At the PBEsol level, Cs2AgBr [#123] shows a Debye temperature (elastic) of 126.2 K.